DFT results

Ba₃Ag₃AlCd₂Ge₆ (No. 22) was studied in PBEsol (remark: doubtful: it relaxed to a cell whose proportions differ from the given one's by over 8%), where its formation energy equals -0.40 eV per atom. diiron phosphide (No. 62) was studied in r2SCAN (remark: doubtful: it relaxed to a cell whose proportions differ from the given one's by over 8%), where its formation energy equals -0.32 eV per atom. Measurements on Fe2P (P-62m) find a formation enthalpy of -39 kcal/mol (298 K). Y₂OS₂ (No. 14) was studied in r2SCAN+rVV10, where its formation energy equals -3.05 eV per atom. Within r2SCAN+SOC, AuAgIn (I4mm) (remark: doubtful: it includes the strain energy of another functional's geometry) is found to have a formation energy of -0.13 eV per atom.